We ran Boltzmann equation in r2SCAN+U on Cu$_{3}$Mo$_{2}$O$_{8}$(OH)$_{2}$ [P$\bar{1}$] (remark: without scattering by spins) and found that its κ$_{lat}$ anisotropy ratio (max/min) at 300 K from BTE calculations using r2SCAN with a Hubbard U correction is 1.62, its lowest directional κ$_{L}$ at 300 K (r²SCAN+U) is 1.71 W/mK and its directionally averaged κ$_{L}$ at 300 K (BTE, r2SCAN+U) is 2.26 W/mK.
When Hf2BC [Cmcm] is calculated with the Boltzmann equation for a metal (on r2SCAN's electron-phonon coupling, with PBEsol's spin-orbit correction), the r2SCAN electron mean free path at 300 K, including any spin-orbit correction is 8.2 nm, the resistivity due to phonon scattering at 300 K, calculated with the r2SCAN functional and any correction for spin-orbit interaction is 22.03 μΩ·cm, the electrical resistivity of a square nanowire 8 nm wide at 300 K (r2SCAN, with any SOC correction) is 26.4 μΩ·cm, the τ$_{Drude}$ (300 K, r2SCAN, SOC-corrected where applicable) is 13.9 fs, the maximum-to-minimum directional resistivity ratio is 2.11 and the smallest principal value of the phonon-limited resistivity tensor at 300 K is 15.09 μΩ·cm.
We ran Meep, on r2SCAN+rVV10 on La$_{3}$As$_{2}$O [Pnma] and found that its extinction ratio of the wire grid at 193 nm is 24.3 dB and its transmittance of the wire-grid polariser at a wavelength of 193 nm is 29 %.
When a (010) slab of Ca$_{2}$Si$_{3}$ [Cmcm] is calculated with r²SCAN, the specific surface energy is 0.58 J m⁻².
When Sc4C3 [I-43d] is calculated with r2SCAN+rVV10, the Γ$_{4ph}$/Γ$_{total}$ of heat-carrying phonons at 300 K (r2SCAN, BTE) is 10.8 %.
When NaTa$_{3}$O$_{8}$ [P2$_{1}$/c] is calculated with HSE06, the calculated band gap E$_{g}$ is 5.20 eV.
We ran r²SCAN on a (011) slab of Sc$_{3}$BO$_{6}$ [Pnma] and found that its specific surface energy is 1.48 J m⁻².
We ran Boltzmann equation in r2SCAN on CaF2 [Pnma] and found that its proportion of κ$_{L}$ due to wave-like phonon tunnelling at 300 K (Boltzmann equation, r2SCAN) is 23.42 %, its ratio of maximum to minimum directional lattice thermal conductivity at 300 K from the Boltzmann transport equation with the r2SCAN functional is 1.07, its lattice thermal conductivity along the least conductive direction at 300 K (BTE, r2SCAN) is 2.72 W/mK, its mean ratio of phonon line width to phonon frequency at 300 K (DFT-BTE, r2SCAN) is 4.57 %, its directionally averaged lattice thermal conductivity κ$_{L}$ at 300 K from the r2SCAN phonon BTE is 2.83 W/mK and its average lattice thermal conductivity at 300 K for a grain size of 20 nm (r2SCAN) is 2.21 W/mK. Experimentally, CaF2 (phase not stated) has a thermal conductivity of 10 W/(m K) (undoped).